Simulation summary

1. Ti2Ag (I4/mmm), Ag-site Pd, 1 out of 9: rev-vdW-DF2 ΔE_sub -1.10 eV
2. A15 Mo3Ge (Pm-3n), Mo-site Bi, 1 out of 24: PBEsol ΔE_sub 4.23 eV
3. W5Si3 (C2/c), W-site Re (6-fold site), 1 out of 20: r²SCAN ΔE_sub 0.06 eV
4. TaTe4 (C2/c), In substituting for Ta, 1 in 6: MS-PBEl (remark: doubtful: it includes the strain energy of another functional's geometry) ΔE_sub 1.70 eV